Simulation summary

Q: What does DFT (LDA) give for wurtzite GaN with Zn on 8.33% of the cation sites and Ti on 8.33% of the cation sites ((0001) film at +2% biaxial strain, one quasi-random Ga40Zn4Ti4N48 cell) (remark: not checked against measurements)?
A: The electromechanical coupling kt² is 4.3 %.

Task: estimate the PBE0-D3(BJ)//ωB97X-D3(BJ) result for the gas-phase dissociative ionization e⁻ + Te(OMe)2 → Te(OMe) + OCH3⁺ (rearranged) + 2 e⁻ (remark: not checked against measurements).
Answer: thermochemical threshold energy at 0 K 9.56 eV

Q: What does DFT-HSE06 give for V_O defect in amorphous In-Ga oxide, In/Ga = 1/1 (average of 4 sites, O surrounded by 2 In + 1 Ga) (remark: a learned potential made the glass; probably too shallow; leaves out levels buried in the valence band; some of its traps are shallow in r2SCAN, and may ionise in a larger cell)?
A: The filled Kohn-Sham defect level relative to the conduction band minimum (charge 0) is -1.61 eV.

Task: estimate the DFT-r2SCAN result for an O atom (bonded to 4 Zn; 2.94 Å from the defect) at an O vacancy (charge +2; the missing O was bonded to 1 In and 3 Zn; nearest metals Zn at 1.9 Å, In at 2.6 Å, Zn at 2.7 Å, Zn at 2.7 Å and Zn at 3.1 Å) in amorphous InZnO_x (In/Zn = 1/3) (remark: not checked against measurements; a learned potential made the glass; without the cell's charged background, about 0.2 eV higher per unit of positive charge; with the core hole its sign may differ).
Answer: initial-state O 1s binding-energy shift (relative to its element's mean in the defect-free film) -0.45 eV and initial-state O 1s binding-energy shift (relative to the same atom without the defect) 0.24 eV

Task: estimate the PBE0-D3(BJ)//ωB97X-D3(BJ) result for the gas-phase dissociative ionization e⁻ + BF3(py) → BF2(py) + F⁺ + 2 e⁻ (py: pyridine) (remark: not checked against measurements).
Answer: thermochemical threshold energy at 0 K 22.98 eV

Task: estimate the PBE0-D3(BJ)//ωB97X-D3(BJ) result for the reactant complex of the gas-phase abstraction Ru(EtCp)2 + OH → Ru(cyclo[C(CH2CH2)CHCHCHCH])(EtCp) + H2O (doublet) (remark: not checked against measurements).
Answer: enthalpy at 298 K relative to the separated reactants -32.3 kJ/mol

Task: estimate the DFT-r2SCAN result for the point defect Br_i in molybdenum (Im-3m) (minimum-energy position, Br with 5-fold Mo coordination, matrix Mo forced off lattice sites, for HBr decomposing to dissolved Br and free H2) (remark: not checked against measurements; the small cell strains the interstitial, raising its energy).
Answer: solution energy (without zero-point energy) 9.17 eV and solution energy (with zero-point energy) 9.19 eV

Task: estimate the r2SCAN-D4//ωB97X-D3(BJ) result for the gas-phase dissociative ionization e⁻ + Mg(OH)(OMe) → Mg(OH) + OCH3⁺ (rearranged) + 2 e⁻ (remark: not checked against measurements).
Answer: thermochemical threshold energy at 0 K 11.21 eV

Task: estimate the optB86b-vdW result for monolayer MoSe2 on a polar monolayer of α-In2Se3-type In2S3 (2×2 on √3×√3 cells, rotated by 30°, the polar layer strained to fit, the polar layer's dipole away from MoSe2, which lies on its sixfold side) (remark: not checked against measurements; rough, as the gap is nearly or fully closed).
Answer: valence band edge of MoSe2 relative to the vacuum below the polar layer -4.288 eV, conduction band offset (MoSe2's edge minus the polar layer's) 1.511 eV and conduction band edge of MoSe2 relative to the vacuum below the polar layer -2.753 eV

Q: What does ωB97M-V/SMD//B3LYP-D4 give for the second transition state in the aqueous cleavage of the Si-F bond of Si(OSiH3)3-F (a cluster model of fluorinated SiO2) by water (helped by H3PO4) (3 further explicit waters, etchant at 1 mol/L, associative path; at this point: H transfer)?
A: The Si-F Wiberg bond order (bond to the leaving group) is 0.50, the intrinsic atomic orbital charge on the central Si is 1.91 e and the intrinsic atomic orbital charge on the leaving F is -0.63 e.

Task: estimate the scalar-relativistic CCSD(T) result for an isolated pair of neutral Nb and La atoms (lowest electronic state found, spin-unrestricted) (remark: less sure, as one determinant describes the pair poorly; unlike r2SCAN's).
Answer: net number of unpaired spins (2 Å apart) 2

Task: estimate the r2SCAN+rVV10 result for polar orthorhombic (Pca21) Hf0.5Zr0.5O2 with Y on 6.25% of the cation sites and compensating vacancies on 1.56% of the O sites (stress-free boundary conditions, one quasirandom Hf15Zr15Y2O63 simulation cell, whole-cell polarization switching that swaps polar and spacer layers).
Answer: mean travel of the anions relative to the cations 0.531 Å and effective charge of an anion over its travel -1.96 e

Task: estimate the HSE06 ΔSCF on r2SCAN+rVV10 geometries result for a C atom (bonded to 2 H, O and C) of intact adsorbed EtOH on bare a-InGaZnO4 (coverage = 0.86/nm2) (remark: not checked against measurements; one small patch, and a learned potential made the glass).
Answer: core-level C 1s binding-energy shift (relative to C bonded to 2 H, O and C in gaseous EtOH) 0.44 eV

Q: What does DD-PBE0 give for interstitial F in amorphous In-Ga-Zn-O with an In:Ga:Zn atomic ratio of 1:1:4 (fluoride site at q = -1, bond lengths F–Ga 2.05 Å and F–In 2.22 Å, E_F at the CBM, referenced to ½F2) (remark: a learned potential made the glass; not checked against measurements; one site in one model; includes a lasting rearrangement of the glass)?
A: The formation energy (charge -1) is -3.61 eV.

Q: What does CCSD(T)//ωB97X-D3(BJ) give for gaseous TaH2Cl (name: chlorodihydridotantalum) (remark: not checked against measurements; a ground state's spin is unsure)?
A: The adiabatic electron affinity is 1.04 eV and the anion vertical detachment energy is 1.29 eV.

Q: What does ωB97M-V//ωB97X-D3(BJ) give for the reaction SiHBr2I⁺(g) → SiBr2I(g) + H⁺(g) (remark: not checked against measurements)?
A: The dissociation energy at 0 K is 7.47 eV.

Task: estimate the DFT-r2SCAN result for cleavage on the (110) plane of InAs (F-43m) (cut between atomic planes 2.16 Å apart, with In and As outermost on both sides) (remark: not checked against measurements).
Answer: relaxed work of separation (both faces together, in the 1×1 cell) 1.141 J/m², rigid work of separation (both faces together, unrelaxed) 1.941 J/m², peak traction (in rigid separation) 12.3 GPa, opening at the peak traction 0.6 Å and rigid work of separation per broken bond 1.60 eV

Task: estimate the r2SCAN + Landauer transport result for the asymmetric 26.5° grain boundary (7 -12 4)/(-13 -6 2) (Σ19) in CsCl-type RuAl (remark: this method missed its lab check on pure metals' clean boundaries; a form of nearly equal energy has another resistance).
Answer: specific resistance 1.31 fΩ m², mean electron reflection probability (incident from the (7 -12 4) grain) 64.0 %, mean electron reflection probability (incident from the (-13 -6 2) grain) 63.3 % and Landauer conductance per area 0.4873 ×10¹⁵ S/m²

Q: What does transition-state theory on RPBE//r2SCAN+rVV10 give for the reaction SiHCl* → SiH* + Cl* (decomposition of an adsorbed fragment; the group's Cl moves to a surface Ge atom that is three or more bonds from its site) bridging neighbouring atoms of two dimers in one row (Ge and Ge) on otherwise clean silicon (001)-(2×1) surface whose top atomic layer is germanium (A = 2.36 nm² per surface cell) (remark: r2SCAN+rVV10 missed its lab check on barriers; a state with two lone dangling bonds may have a lower, spin-polarized form)?
A: The log10 of the rate constant of crossing the barrier in s⁻¹ (from the start of the path, 400 °C) is 5.6, the log10 of the rate constant of crossing the barrier in s⁻¹ (from the start of the path, 600 °C) is 7.3, the log10 of the rate constant of crossing the barrier in s⁻¹ (from the start of the path, 800 °C) is 8.3 and the log10 of the rate constant of crossing the barrier in s⁻¹ (from the start of the path, 1000 °C) is 9.1.

Task: estimate the DFT-r2SCAN result for HfO2:Ti (Pca2₁, Ti on 6.25% of cation sites) (film orientation (111), biaxial strain +2%, alloy model: one Hf30Ti2O64 SQS, domain state: single, tensor axes: 1 = long axis, 3 = P direction from the fluorite reference) (remark: not checked against measurements).
Answer: piezoelectric constant e33 -2.04 C/m², piezoelectric constant e31 -4.27 C/m², piezoelectric constant e32 -2.28 C/m², piezoelectric constant e15 -0.83 C/m² and piezoelectric constant e24 0.48 C/m²

Task: estimate the rev-vdW-DF2 result for NiO(CH2CHCH2) adsorbed on Ni(111) (remark: this method missed its lab check).
Answer: formation energy (against Ni(s), CH4(g), H2O(g) and H2(g)) 2.80 eV

Q: What does r2SCAN+rVV10 give for the (211) surface of antipolar orthorhombic (Pbca) Hf0.5Zr0.5O2 (long axis a, bare, lowest termination found) (remark: not checked against measurements)?
A: The surface energy is 1.56 J/m².

Q: What does rev-vdW-DF2 give for SiH2 adsorbed on Si-terminated ZrSi2(021) (axes c < a < b) (remark: this method missed its lab check)?
A: The formation energy (against SiH4(g) and H2(g)) is -0.86 eV.

Task: estimate the HSE06 ΔSCF on r2SCAN+rVV10 geometries result for an N atom (in N2, which has no bond to the surface; bonded to N; one of 2 alike) of reacted N2O (split into N2 (with no bond to the surface) and O (on Si)) on bare Si(100) p(2×2) surface with tilted dimers (coverage = 0.85/nm2) (remark: other products may be lower; less sure, as electrons probably drifted into a level that the hole pulls down; a charge-transfer final state, so the main line may lie higher).
Answer: core-level N 1s binding energy (from the vacuum level of the adsorbate-free surface, calibrated to one measured line) 406.45 eV